First-principles data

| Formula | Symmetry | System | Functional | Remark | Bulk modulus K [GPa] | lab value |
|---|---|---|---|---|---|---|
| Cl6 K1 Na2 Y1 | R3 | - | PBEsol | - | 20 | - |
| Hf1 Ta1 W2 | Fm-3m | - | PBEsol | - | 227 | - |
| Fe1 Mn1 Ni1 Pd1 | P2/m | - | SevenNet-0 (machine-learned potential) | not the ground state | 158 | - |
| ordered Cd<sub>0.25</sub>Zn<sub>0.75</sub>Se<sub>0.5</sub>Te<sub>0.5</sub> | Pmm2 | - | PET-OMat-S+D3(BJ) (machine-learned potential) | - | 52 | - |
| Sn3 Ti4 V1 | I4/mmm | - | r2SCAN | - | 109 | - |
| Bi1 Li3 O4 | I-42m | - | PBEsol | - | 60 | - |
| Ag7 Ga3 | C2/m | - | SevenNet-0 (machine-learned potential) | - | 76 | - |
| Zn6Se4TeS | C222 | - | Stillinger-Weber (force field) | - | 71 | - |
| Se2 Te1 | C2 | - | r2SCAN+D3(BJ) | - | 21 | - |
| Co5 Nb3 Ti2 | P4/mmm | keeping the Ti<sub>2</sub>Nb<sub>3</sub>Ru<sub>5</sub> lattice | PET-OMat-S (machine-learned potential) | - | 111 | - |
| Ag1 Al1 O8 Se2 | C2/m | - | SevenNet-0+D3(BJ) (machine-learned potential) | - | 51 | - |
| Na1 Nb1 Se2 | P-6m2 | - | HISS+SOC | - | 72 | - |
| rock-salt BaO | Fm-3m | - | PET-OMat-S (machine-learned potential) | - | 68 | bulk modulus = 66.2 GPa (halite, 298 K, isothermal, K' fixed at 5.7) |
| ordered CoPSe<sub>0.75</sub>S<sub>0.25</sub> | R3 | - | PET-OMat-S (machine-learned potential) | - | 139 | - |
| ordered MnIr<sub>2</sub>Ga<sub>0.5</sub>Al<sub>0.5</sub> | P4/mmm | - | LDA | - | 272 | - |
| Ir1 Ru2 Sc1 | P4/mmm | - | PBEsol | - | 241 | - |
| Ga4 Nb1 Rh6 Ti1 | Cmmm | - | PBEsol | - | 221 | - |
| TaIr | Cmcm | - | HSE03 | - | 282 | - |
| Al5 Ni2 Ta1 | I4/mmm | - | r2SCAN | - | 154 | - |
| Co3PdGe4 | C2/m | - | PBEsol | - | 166 | - |
| Ag1 Li1 P2 Sr2 | P-6m2 | keeping the LiBa<sub>2</sub>AgP<sub>2</sub> lattice | PBEsol | - | 33 | - |
| Cr1 N4 Nb1 Ti2 | C2/m | - | MACE-MPA-0 (machine-learned potential) | - | 231 | - |
| In1 Ni2 | Cmcm | - | PET-OMat-S (machine-learned potential) | - | 136 | - |
| Bi2 S2 Se1 | R-3m | - | PET-OMat-S+D3(BJ) (machine-learned potential) | - | 38 | - |
| C10H8N2O2Se | P-1 | - | SevenNet-l3i5+D3(BJ) (machine-learned potential) | - | 13 | - |
| ordered Ag<sub>3</sub>OCl<sub>0.5</sub>Br<sub>0.5</sub> | Cmmm | - | r2SCAN | doubtful | 75 | - |
| Zr6PtSn | Pm-3 | - | r2SCAN | - | 119 | - |
| BaHgP | P63/mmc | - | LDA | - | 63 | - |
| As4 B1 Ga3 | Cm | - | PBEsol | - | 81 | - |
| Cd1 Rb2 Si1 Te4 | I-42m | - | PET-OMAD-S (machine-learned potential) | - | 17 | - |
| Hg3 S1 Te2 | P3m1 | - | Stillinger-Weber (force field) | - | 49 | - |
| ordered Mg<sub>1.5</sub>Cd<sub>0.5</sub>Hf<sub>2</sub>Pd<sub>3</sub> | Pm | - | PET-OMat-S (machine-learned potential) | - | 106 | - |